ZrSb (#63) / r²SCAN / mass density: 7.44 g/cm3 / energy relative to the most stable decomposition products: -47 meV per atom / atomisation energy per atom: 4.93 eV per atom / N(EF): 0.63 per eV per atom
K₃Al₂As₃ (#216) / r2SCAN+rVV10 / mass density: 2.12 g/cm3 / energy relative to the most stable decomposition products: 308 meV per atom / atomisation energy per atom: 2.84 eV per atom / N(EF): 0.85 per eV per atom
Y₂W₃O₁₂ (#155) / r²SCAN / mass density: 4.16 g/cm3 / energy relative to the most stable decomposition products: 34 meV per atom / atomisation energy per atom: 6.73 eV per atom; vs experiment: Y2W3O12 (Pbcn): density = 4.4 g/cm³
TlTaF₆ (#148) / r²SCAN / mass density: 6.37 g/cm3 / energy relative to the most stable decomposition products: -50 meV per atom / atomisation energy per atom: 5.12 eV per atom
Ge2TeS3 (C2) / r2SCAN+rVV10 / mass density: 3.86 g/cm3 / energy relative to the most stable decomposition products: 23 meV per atom / atomisation energy per atom: 3.59 eV per atom
BaLa₃Ga₅Si (#38) / r²SCAN / mass density: 5.80 g/cm3 / energy relative to the most stable decomposition products: 45 meV per atom / atomisation energy per atom: 3.99 eV per atom / N(EF): 0.48 per eV per atom
Pt₆Tl₄B (#166) / r²SCAN / mass density: 15.72 g/cm3 / energy relative to the most stable decomposition products: 30 meV per atom / atomisation energy per atom: 4.60 eV per atom / N(EF): 0.31 per eV per atom
Y₂Be₂SiO₇ (#4) / DFT-LDA / mass density: 4.53 g/cm3; vs experiment: Y2Be2SiO7 (P-421m): density = 4280 kg/m³
AcRh₆GaGe₃ (#107) / r²SCAN / mass density: 9.83 g/cm3 / energy relative to the most stable decomposition products: 137 meV per atom / atomisation energy per atom: 5.20 eV per atom / N(EF): 0.40 per eV per atom
La₂Ir₃Al₃ (#129) / r²SCAN / mass density: 9.79 g/cm3 / energy relative to the most stable decomposition products: 9 meV per atom / atomisation energy per atom: 5.93 eV per atom / N(EF): 0.62 per eV per atom
Ru3Ir5P4 (P-43m) / r²SCAN / mass density: 13.60 g/cm3 / atomisation energy per atom: 6.12 eV per atom / N(EF): 0.73 per eV per atom
Sc3AgO (Pm-3m) / r²SCAN / mass density: 5.08 g/cm3 / energy relative to the most stable decomposition products: 38 meV per atom / atomisation energy per atom: 5.00 eV per atom / N(EF): 0.75 per eV per atom
ZnAl₂Sb₂I₂ (#115) / r2SCAN+D4 / mass density: 4.44 g/cm3 / energy relative to the most stable decomposition products: 108 meV per atom
CaLu₃O₂N₂ (#166) / GGA-PBE / mass density: 9.62 g/cm3 / energy relative to the most stable decomposition products: -5 meV per atom / atomisation energy per atom: 6.26 eV per atom / N(EF): 0.13 per eV per atom
Ba2YPaO6 (P21/c) / r²SCAN / mass density: 6.85 g/cm3 / atomisation energy per atom: 6.81 eV per atom
ZrCu2As2 (Cmcm) / r²SCAN / mass density: 7.76 g/cm3 / energy relative to the most stable decomposition products: 30 meV per atom / atomisation energy per atom: 4.39 eV per atom / N(EF): 0.28 per eV per atom
Pt₃In₄ (#12) / r²SCAN / mass density: 11.92 g/cm3 / energy relative to the most stable decomposition products: 96 meV per atom / atomisation energy per atom: 4.33 eV per atom / N(EF): 0.35 per eV per atom
MgAlBO₄ (#62) / r²SCAN / mass density: 3.60 g/cm3 / atomisation energy per atom: 6.25 eV per atom; vs experiment: density = 3.48 g/cm³ (sinhalite, specific gravity)
Ag2WSe4 (I-42m) / vdW-DF-cx / mass density: 6.56 g/cm3 / energy relative to the most stable decomposition products: 135 meV per atom
Cu₃Zn₂S₄ (#6) / GGA-PBEsol / mass density: 4.82 g/cm3 / N(EF): 0.28 per eV per atom
LaEuRu₆B₄ (#47) / r²SCAN / mass density: 9.69 g/cm3 / energy relative to the most stable decomposition products: 37 meV per atom / atomisation energy per atom: 6.12 eV per atom / N(EF): 0.73 per eV per atom
BaAg₂SiSe₄ (#121) / r²SCAN / mass density: 5.50 g/cm3 / energy relative to the most stable decomposition products: -14 meV per atom / atomisation energy per atom: 3.75 eV per atom; vs experiment: density = 5.631 g/cm³ (tetragonal, calculated from X-ray cell)
Mn3Fe6Ga3Ge2 (P-6m2) / r²SCAN / mass density: 7.29 g/cm3 / energy relative to the most stable decomposition products: 123 meV per atom / atomisation energy per atom: 3.89 eV per atom / N(EF): 0.42 per eV per atom
PtIn₃ (#64) / GGA-PBE / mass density: 9.52 g/cm3 / energy relative to the most stable decomposition products: 65 meV per atom / atomisation energy per atom: 3.41 eV per atom / N(EF): 0.41 per eV per atom